{"compound": "α-Al2O3", "space_group": "R-3c", "system": "Ir on Al's site, charge -2, spin 1, about C3 symmetry, nucleus: O with 3 Al at 1.77 to 1.89 Å and 1 Ir at 2.13 Å, 2.13 Å from the atom with the most spin, mean of 3 alike", "method": "HSE06 hybrid DFT", "remark": "this charge is never the stable one", "¹⁷O isotropic hyperfine coupling constant [MHz]": -23.4, "¹⁷O anisotropic hfi parameter (A∥ − a)/2 [MHz]": -4.92, "quadrupolar coupling constant χ of oxygen-17 [MHz]": 2.02, "EFG asymmetry (Vxx − Vyy)/Vzz": 0.46, "spin-up minus spin-down electron count in the atom's Voronoi cell [electrons]": 0.062, "l = 0 projected spin population in the atom's PAW sphere [electrons]": 0.005}
{"compound": "m-hafnium oxide", "system": "tantalum incorporated on the hafnium sublattice next to a nitrogen interstitial defect, charge +1, spin 1/2, about C1 symmetry, nucleus: O with 1 Ta at 2.00 Å and 2 Hf at 2.09 to 2.14 Å, 2.93 Å from the atom with the most spin", "method": "PBEsol on HSE06 geometries", "remark": "this charge is never the stable one", "¹⁷O isotropic hyperfine coupling constant [MHz]": -4.56, "¹⁷O anisotropic hfi parameter (A∥ − a)/2 [MHz]": -4.15, "spin-up minus spin-down electron count in the atom's Voronoi cell [electrons]": 0.023}
{"compound": "beta-gallium oxide", "system": "iron incorporated on the gallium sublattice next to zinc incorporated on the gallium sublattice, charge +2, spin 3, on the Ga site with 4 O at a mean 1.84 Å and the Ga site with 6 O at a mean 2.00 Å, about C1 symmetry, nucleus: O with 2 Ga at 1.90 to 2.03 Å and 1 Zn at 1.98 Å, 3.63 Å from the atom with the most spin", "method": "DD-PBE0 on HSE06 geometries", "remark": "the ground state is unsure", "¹⁷O isotropic hyperfine coupling constant [MHz]": -13.0, "¹⁷O anisotropic hfi parameter (A∥ − a)/2 [MHz]": -17.8, "quadrupolar coupling constant χ of oxygen-17 [MHz]": -8.84, "spin-up minus spin-down electron count in the atom's Voronoi cell [electrons]": 0.675}
{"compound": "monoclinic ZrO2", "space_group": "P21/c", "system": "Tc on Zr's site, charge -1, spin 1, about C1 symmetry, nucleus: O with 3 Zr at 2.09 to 2.16 Å, 2.71 Å from the atom with the most spin", "method": "PBEsol on HSE06 geometries", "¹⁷O isotropic hyperfine coupling constant [MHz]": -13.5, "¹⁷O anisotropic hfi parameter (A∥ − a)/2 [MHz]": -2.91, "quadrupolar coupling constant χ of oxygen-17 [MHz]": 1.13, "spin-up minus spin-down electron count in the atom's Voronoi cell [electrons]": 0.048}
{"compound": "c-indium oxide", "system": "tin incorporated on the indium sublattice next to an oxygen self-interstitial, charge 0, spin 1/2, on the In site with 6 O at a mean 2.19 Å, about C1 symmetry, nucleus: O with 1 Sn at 2.08 Å, 2 In at 2.09 to 2.16 Å and 1 O at 2.14 Å, 2.14 Å from the atom with the most spin", "method": "r²SCAN on HSE06 geometries", "remark": "this charge is never the stable one; in a test radical the isotropic part was over 25% off the all-electron value", "¹⁷O isotropic hyperfine coupling constant [MHz]": -87.3, "¹⁷O anisotropic hfi parameter (A∥ − a)/2 [MHz]": -60.0}
{"compound": "hafnium silicate", "space_group": "I4₁/amd", "system": "antisite silicon on the hafnium sublattice next to a hydrogen interstitial defect, charge 0, spin 1/2, about C1 symmetry, nucleus: O with 1 Si at 1.61 Å and 1 Hf at 2.15 Å, 2.54 Å from the atom with the most spin", "method": "HSE06 hybrid DFT", "remark": "this charge is never the stable one", "¹⁷O isotropic hyperfine coupling constant [MHz]": -77.7, "¹⁷O anisotropic hfi parameter (A∥ − a)/2 [MHz]": -7.78, "spin-up minus spin-down electron count in the atom's Voronoi cell [electrons]": 0.059, "l = 0 projected spin population in the atom's PAW sphere [electrons]": 0.009, "p-orbital spin population in the atom's PAW sphere [electrons]": 0.038}
{"compound": "ZrSiO4", "space_group": "I41/amd", "system": "La on Zr's site next to interstitial H, charge +1, spin 1/2, about C1 symmetry, nucleus: O with 1 Si at 1.67 Å and 2 Zr at 2.24 to 2.29 Å, 2.4 Å from the atom with the most spin", "method": "HSE06 hybrid DFT", "remark": "this charge is never the stable one", "¹⁷O isotropic hyperfine coupling constant [MHz]": -47.5, "¹⁷O anisotropic hfi parameter (A∥ − a)/2 [MHz]": -61.6, "quadrupolar coupling constant χ of oxygen-17 [MHz]": -5.04, "EFG asymmetry (Vxx − Vyy)/Vzz": 0.87, "spin-up minus spin-down electron count in the atom's Voronoi cell [electrons]": 0.377, "l = 0 projected spin population in the atom's PAW sphere [electrons]": 0.009}
{"compound": "bixbyite yttrium oxide", "system": "aluminum incorporated on the yttrium sublattice next to silicon incorporated on the yttrium sublattice, charge 0, spin 1/2, on the Y site with 6 O at a mean 2.28 Å and the Y site with 6 O at a mean 2.28 Å, about C1 symmetry, nucleus: O with 1 Si at 1.66 Å and 3 Y at 2.47 to 2.79 Å, 2.72 Å from the atom with the most spin", "method": "PBEsol on HSE06 geometries", "remark": "this charge is never the stable one", "¹⁷O isotropic hyperfine coupling constant [MHz]": -34.3, "¹⁷O anisotropic hfi parameter (A∥ − a)/2 [MHz]": -1.36, "quadrupolar coupling constant χ of oxygen-17 [MHz]": -3.70, "spin-up minus spin-down electron count in the atom's Voronoi cell [electrons]": 0.045}
{"compound": "α-quartz SiO2", "space_group": "P3221", "system": "Hf on Si's site next to P on Si's site, charge 0, spin 1/2, about C1 symmetry, nucleus: O with 1 Si at 1.63 Å, 1 P at 1.73 Å and 1 Hf at 2.82 Å, 1.73 Å from the atom with the most spin", "method": "HSE06 hybrid DFT", "remark": "this charge is never the stable one", "¹⁷O isotropic hyperfine coupling constant [MHz]": -161, "¹⁷O anisotropic hfi parameter (A∥ − a)/2 [MHz]": -27.8, "quadrupolar coupling constant χ of oxygen-17 [MHz]": -6.00, "EFG asymmetry (Vxx − Vyy)/Vzz": 0.54, "spin-up minus spin-down electron count in the atom's Voronoi cell [electrons]": 0.174, "l = 0 projected spin population in the atom's PAW sphere [electrons]": 0.018}
{"compound": "HfZrO4", "space_group": "Pc", "system": "Ga on Hf's site next to W on Hf's site, polar orthorhombic phase, Hf and Zr in alternate (001) planes, charge -2, spin 3/2, about C1 symmetry, nucleus: O with 1 Hf at 2.03 Å and 2 Zr at 2.03 to 2.15 Å, 2.86 Å from the atom with the most spin", "method": "HSE06 hybrid DFT", "¹⁷O isotropic hyperfine coupling constant [MHz]": -8.58, "¹⁷O anisotropic hfi parameter (A∥ − a)/2 [MHz]": -0.93, "quadrupolar coupling constant χ of oxygen-17 [MHz]": 0.83, "EFG asymmetry (Vxx − Vyy)/Vzz": 0.82, "spin-up minus spin-down electron count in the atom's Voronoi cell [electrons]": 0.035, "l = 0 projected spin population in the atom's PAW sphere [electrons]": 0.003}
{"compound": "tetragonal rutile tin dioxide", "system": "sulfur incorporated on the oxygen sublattice, charge +1, spin 1/2, about C2v symmetry, nucleus: O with 3 Sn at 2.06 to 2.08 Å, 2.98 Å from the atom with the most spin, mean of 4 alike", "method": "PBEsol on HSE06 geometries", "remark": "this charge is never the stable one", "¹⁷O isotropic hyperfine coupling constant [MHz]": -3.94, "¹⁷O anisotropic hfi parameter (A∥ − a)/2 [MHz]": -6.86, "quadrupolar coupling constant χ of oxygen-17 [MHz]": 5.90, "spin-up minus spin-down electron count in the atom's Voronoi cell [electrons]": 0.044}
{"compound": "rutile titanium dioxide", "space_group": "P4₂/mnm", "system": "aluminum incorporated on the titanium sublattice next to magnesium incorporated on the titanium sublattice, charge 0, spin 1/2, about C1 symmetry, nucleus: O with 1 O at 1.33 Å, 1 Al at 1.94 Å, 1 Mg at 2.29 Å and 1 Ti at 2.63 Å, 1.33 Å from the atom with the most spin", "method": "PBEsol on HSE06 geometries", "remark": "a lower, rearranged state exists", "¹⁷O isotropic hyperfine coupling constant [MHz]": -19.7, "¹⁷O anisotropic hfi parameter (A∥ − a)/2 [MHz]": -63.3, "spin-up minus spin-down electron count in the atom's Voronoi cell [electrons]": 0.364}
{"compound": "magnesium oxide", "system": "nitrogen incorporated on the oxygen sublattice next to titanium incorporated on the magnesium sublattice, charge 0, spin 1/2, about C4v symmetry, nucleus: O with 5 Mg at 2.09 to 2.14 Å and 1 Ti at 2.13 Å, 2.13 Å from the atom with the most spin, mean of 4 alike", "method": "PBEsol on HSE06 geometries", "¹⁷O isotropic hyperfine coupling constant [MHz]": 2.32, "¹⁷O anisotropic hfi parameter (A∥ − a)/2 [MHz]": -4.08, "quadrupolar coupling constant χ of oxygen-17 [MHz]": -0.66, "spin-up minus spin-down electron count in the atom's Voronoi cell [electrons]": 0.033}
{"compound": "α-quartz GeO2", "space_group": "P3121", "system": "Hf on Ge's site next to interstitial H, charge 0, spin 1/2, about C1 symmetry, nucleus: O with 1 H at 0.98 Å, 1 Hf at 2.02 Å and 1 Ge at 2.18 Å, 2.18 Å from the atom with the most spin", "method": "r²SCAN on HSE06 geometries", "remark": "this charge is never the stable one; in a test radical the isotropic part was over 25% off the all-electron value", "¹⁷O isotropic hyperfine coupling constant [MHz]": -152, "¹⁷O anisotropic hfi parameter (A∥ − a)/2 [MHz]": -24.9}
{"compound": "aluminum nitride", "system": "oxygen incorporated on the nitrogen sublattice next to sulfur incorporated on the nitrogen sublattice, charge +1, spin 1/2, about C1 symmetry, nucleus: O with 4 Al at 1.87 to 2.04 Å, part of the defect, 1.97 Å from the atom with the most spin", "method": "r²SCAN on HSE06 geometries", "remark": "this charge is never the stable one; in a test radical the isotropic part was over 25% off the all-electron value", "¹⁷O isotropic hyperfine coupling constant [MHz]": -182, "¹⁷O anisotropic hfi parameter (A∥ − a)/2 [MHz]": -10.6}
{"compound": "zinc oxide", "system": "silver incorporated on the zinc sublattice next to a zinc vacancy, charge -2, spin 1/2, about Cs symmetry, nucleus: O with 3 Zn at 1.92 to 1.97 Å and 1 Ag at 2.07 Å, 2.07 Å from the atom with the most spin", "method": "PBEsol on HSE06 geometries", "¹⁷O isotropic hyperfine coupling constant [MHz]": -6.07, "¹⁷O anisotropic hfi parameter (A∥ − a)/2 [MHz]": -13.2, "quadrupolar coupling constant χ of oxygen-17 [MHz]": -1.21, "spin-up minus spin-down electron count in the atom's Voronoi cell [electrons]": 0.082}